{"formula": "Ti2Co3Ir", "sg": "R-3m", "case": "+2.25% shear strain between [11-20] and [0001]", "xc": "DFT-LDA", "density of states N(E) averaged over approximately E_F ± 0.2 eV [states/eV per atom]": 1.414}
{"formula": "Nb4Al", "sg": "Fmmm", "case": "+1.5% uniaxial strain along [001], other dimensions held", "xc": "DFT-LDA", "density of states N(E) averaged over approximately E_F ± 0.2 eV [states/eV per atom]": 1.003}